| Formula | Symmetry | System | Theory | Remark | Result |
|---|---|---|---|---|---|
| CdSnS$_2$ | C2/m | ε$_{biax}$ = +2.4% in the (001) plane | N12 | without LO-TO splitting | highest optical phonon frequency at Γ 238 cm⁻¹ |
| strontium thioaluminate (SrAl$_2$S$_4$) | I422 | ε$_{biax}$ = +1.6% in the (110) plane | GW (G0W0 from r2SCAN) | - | calculated minimum vertical band gap 5.761 eV |
| HfZr$_3$V$_4$N$_4$ | I4mm | - | DFT (PBEsol) | - | average volume per atom 12.4 Å3/atom |
| MgRuAl | Pmmm | - | PET-OMat-S (machine-learned potential) | - | average volume per atom 18.5 Å3/atom |
| A15 Nb$_3$Si | - | - | WC | - | average DOS within approximately ±0.2 eV of the Fermi level 1.363 states/eV per atom |
| Lu2ZrIn | P4/mmm | - | r2SCAN meta-GGA | - | enthalpy of formation -0.28 eV per atom |
| SrScPO | Pmc2$_1$ | - | DFT (PBEsol) | - | ε(0) 12.1 |
| GaAlAsSb | P3m1 | - | TASK | - | electron effective mass 0.28 m0 |
| BaSrZn3O5 | Amm2 | - | WC | doubtful: it includes the strain energy of another functional's geometry | enthalpy of formation -1.78 eV per atom |
| YCr$_2$Ga$_2$C | P4/mmm | - | HSE06 hybrid DFT | - | bulk modulus B$_0$ 124 GPa |
| RhAl$_3$ | Pm$\bar{3}$n | - | HSE12s | - | calculated band-gap energy 0.00 eV |
| MgCd2Hg3Te6 | P3m1 | - | DFT (PBEsol) | doubtful | κ$_L$ along the c axis at 300 K 1.080 W/(m·K) |
| Cd4Co | I4/m | +1.5% biaxial strain in the (001) plane | PET-OMat-S (machine-learned potential) | - | average volume per atom 19.9 Å3/atom |
| HfTaIn4 | P4/mmm | +1% biaxial strain in the (001) plane | DFT (PBEsol) | - | average DOS within approximately ±0.2 eV of the Fermi level 0.483 states/eV per atom; elastic strain energy 2.434 meV atom⁻¹; average in-plane stress (tensile positive) 1.758 GPa |
| Sc2Cu3Zn | P-3m1 | - | DFT (PBEsol) | - | c$_{33}$ 182.1 GPa; c$_{44}$ 28.81 GPa; ħω_p (directional average) 4.720 eV; unscreened plasma energy in the basal plane 4.330 eV; ω$_p$ ∥ c 5.418 eV; bulk resistivity × MFP, directional mean 9.805 10⁻¹⁶ Ω m² |
| In2MnHgF6 | Fm-3m | - | DFT (PBEsol) | - | calculated band-gap energy 0.74 eV |